Computed values

We ran r2SCAN+rVV10 on the band of the bend of OH bonded to Si (mixed with the motion of the slab's own bonds; Si-O stretch of OH bonded to Si; the 3rd highest in wavenumber of 3 such; one mode per cell) at the reacting site after the step Mo(CO)6 → Mo(CO)5* + CO on α-cristobalite SiO2(101) with 4.9 single silanols per nm² (1.6 nm² cell) (remark: the product may have lower forms; less sure, as it couples to atoms that were held) and found that its assigned motion's contribution to the vibrational band is 59 %.

When the band of the rock of CH3 bonded to C (mixed with the C-C stretch of CH3 bonded to C; the higher in wavenumber of 2 such; 3 modes per cell) at the reacting site after the step Si-H* + Hf(NEtMe)4 → Si-Hf(NEtMe)3* + HNEtMe on Si(111), with one H on each top Si atom (1.2 nm² cell) is calculated with r2SCAN+rVV10 (remark: the product may have lower forms), the assigned motion's contribution to the vibrational band is 34 %.